First-principles data

crystal	symmetry	case	experiment	method	calculated bandgap [eV]
AlGaSe3	Cc	-	-	HSE06	2.94
AlGa$_2$La$_3$Y$_3$Zn$_3$	Imm2	-	-	HSE06	0.00
In$_2$STe	P1	-	-	r2SCAN+D3(BJ)	1.09
GaAuBi2	R3m	at 1.5 GPa	-	r2SCAN-L	0.00
MgScNO	P4/mmm	+2.4% uniaxial strain along [001], other dimensions held	-	DD-RSH-CAM	2.36
As$_5$Ga$_7$PSb	R3m	-	-	HSE06	0.50
Ca$_6$O$_2$Se$_3$	C2/m	(001)-plane biaxial strain: +1%, cell clamped out of plane	-	r2SCANh	0.78
Ba$_2$Ga$_3$Si	P6/mmm	(11$\bar{2}$0)-plane biaxial strain: -3%, cell clamped out of plane	-	HISS	0.00
Ru2GeAl	P4/mmm	-	-	r2SCAN+rVV10	0.00
PbSe$_2$Sr	R$\bar{3}$m	-	-	HSE06	2.14
O$_2$SSeSnSr$_2$	Cm	-1% biaxial strain parallel to (100)	-	TASK	3.25
CoTa$_2$	I4/mcm	-2% biaxial strain parallel to (110)	unstrained CoTa2 (C16, I4/mcm): band gap = 0 eV (a metal, no gap)	HSE06	0.00